Calculated properties

Task: estimate the r2SCAN+rVV10 result for Ta2FeCoSiSb (Pmn21).
Answer: magnetic moment per atom 0.0 μB/atom

Q: What does r²SCAN give for Mg3AsN (Ibca)?
A: The magnetic moment per atom is 0.0 μB/atom.

Q: What does r²SCAN give for Y3Zr2InSn2 (Cmcm)?
A: The magnetic moment per atom is 0.0 μB/atom.

Task: estimate the GGA-PBEsol result for CsBa16O16 (Cmmm).
Answer: magnetic moment per atom 0.0 μB/atom

Task: estimate the HSE06+D3 result for (NH4)2ThW6(HS3)2(S2)4S2Cl12 (P-1).
Answer: magnetic moment per atom 0.0 μB/atom

Q: What does GGA-PBEsol give for Tm4GaTe3 (P2/c) (remark: 4f moments left out)?
A: The magnetic moment per atom is 0.0 μB/atom.

Task: estimate the r²SCAN result for Sr2MgOsSi2 (P4/nmm).
Answer: magnetic moment per atom 0.0 μB/atom

Task: estimate the r2SCAN+rVV10 result for NaMo3Se3 (P63/m).
Answer: magnetic moment per atom 0.0 μB/atom

Task: estimate the r2SCAN+rVV10 result for FrAt (Pm-3m).
Answer: magnetic moment per atom 0.0 μB/atom

Q: What does r²SCAN give for La3BiMgO4 (I4mm)?
A: The magnetic moment per atom is 0.0 μB/atom.

Q: What does GGA-PBEsol give for ScNbSi (Pnma)?
A: The magnetic moment per atom is 0.0 μB/atom.

Task: estimate the r2SCAN+U+rVV10 result for VSbO5 (Pnma).
Answer: magnetic moment per atom 0.0 μB/atom

Q: What does r²SCAN give for Ba2O (Pa-3)?
A: The magnetic moment per atom is 0.0 μB/atom.

Q: What does r²SCAN give for Fe17Pt2 (I4/mmm) (remark: the magnetic order is undecided)?
A: The magnetic moment per atom is 0.0 μB/atom.

Task: estimate the r²SCAN result for InCr6Te8 (P-3m1).
Answer: magnetic moment per atom 1.5 μB/atom

Q: What does r²SCAN give for PbSiC2 (P3m1)?
A: The magnetic moment per atom is 0.0 μB/atom.

Task: estimate the r²SCAN result for Yb6Cu22Zn (Fm-3m).
Answer: magnetic moment per atom 0.0 μB/atom

Task: estimate the r²SCAN result for Cu3Co2IrO6 (C2/m).
Answer: magnetic moment per atom 0.0 μB/atom

Q: What does r²SCAN give for Na2CdSiSe4 (Pc)?
A: The magnetic moment per atom is 0.0 μB/atom.

Task: estimate the r²SCAN result for Ta3Au4 (I4/mmm).
Answer: magnetic moment per atom 0.0 μB/atom

Q: What does GGA-PBEsol give for BaPd4Ge12 (Im-3)?
A: The magnetic moment per atom is 0.0 μB/atom.

Task: estimate the r2SCAN+rVV10 result for CuMg12Zn3Te16 (I-43m).
Answer: magnetic moment per atom 0.0 μB/atom

Q: What does r²SCAN give for Ta6MoN7 (P-62m)?
A: The magnetic moment per atom is 0.0 μB/atom.

Q: What does r2SCAN+rVV10 give for In4ZrSe2S6 (R3m)?
A: The magnetic moment per atom is 0.0 μB/atom.